## p(2×1)-O/Mo(110) (0.5 ML, threefold hollow), surface Mo atom (bonded to 2 O and 10 Mo, and to O of the adsorbate; 1.1 Å below the adsorbate-free surface's top heavy atom; one of 2 alike) beside intact adsorbed MoO2Cl2, surface concentration Γ = 0.89 nm⁻²
r2SCAN ΔSCF on r2SCAN+rVV10 geometries results
remark: its lab check passed, but had no case like this; partly dissociated, with a bond stretched by over 18%
core-level Mo 3d5/2 binding energy (from the Fermi level, calibrated to one measured line): 228.38 eV
core-level Mo 3d5/2 binding-energy shift (relative to the substrate's own line): 0.49 eV
initial-state part of the Mo 3d5/2 shift (relative to the substrate's own line): 0.56 eV
final-state (screening) part of the Mo 3d5/2 shift (relative to the substrate's own line): -0.07 eV